Simulation summary

single Hf adatom at an A step (with a square microfacet) of Ru(0001); transition-state theory on PBEsol (remark: the same calculation in r2SCAN+rVV10 missed its lab check on barriers; the prefactor is assumed, and may be tenfold off); rate constant k(25 °C) per path for descent of the step by the exchange mechanism 27000 s⁻¹; rate constant k(100 °C) per path for descent of the step by the exchange mechanism 1e+06 s⁻¹; rate constant k(250 °C) per path for descent of the step by the exchange mechanism 6.2e+07 s⁻¹; rate constant k(400 °C) per path for descent of the step by the exchange mechanism 6.1e+08 s⁻¹
amorphous 3:1:1 indium-gallium-zinc oxide, O atom (bonded to 1 In and 3 Zn; 3.60 Å from the defect) at an O vacancy with one H 4.0 Å away (charge -1; as H on metal; the missing O was bonded to 2 In and 2 Zn; the metals nearest to the vacant site are Ga at 1.6 Å, In at 1.6 Å, Zn at 2.1 Å, Ga at 3.2 Å and Zn at 3.4 Å); r2SCAN (remark: not checked against measurements; a learned potential made the glass; it may ionize in a larger cell; metals trap two of the electrons, and in HSE06 such forms are almost never as stable as charge +1; without the cell's charged background, about 0.2 eV higher per unit of positive charge; with the core hole its sign may differ); O 1s binding energy shift without final-state effects, relative to the O average in the defect-free film -0.09 eV; initial-state contribution to the O 1s binding energy shift, referenced to the same atom with no defect present -0.10 eV